First-principles data

| formula | symmetry | case | method | remark | specific surface energy [J m-2] |
|---|---|---|---|---|---|
| (102)-oriented triiron silicide surface | P4/mmm | - | r²SCAN | - | 2.09 |
| (11-22)-oriented Nb2Ni3Ga surface | P63/mmc | - | r²SCAN | - | 2.36 |
| (02-21)-oriented tricalcium dibismuthide surface | P-3m1 | - | r2SCAN+rVV10 | - | 0.66 |
| (113)-oriented W3Al8 surface | C2/m | - | r²SCAN | - | 1.74 |
| (10-11)-oriented ZnAlSbTe surface | R3m | - | r²SCAN | may be polar | 0.68 |
| (130)-oriented K2GeAs2 surface | Ibam | - | r2SCAN+rVV10 | - | 0.34 |
| Fe3Ni2 | R-3m | (01-15) surface | r²SCAN | - | 2.12 |
| (01-11)-oriented K3V3O8 surface | P-3m1 | - | r²SCAN | may be polar | 0.58 |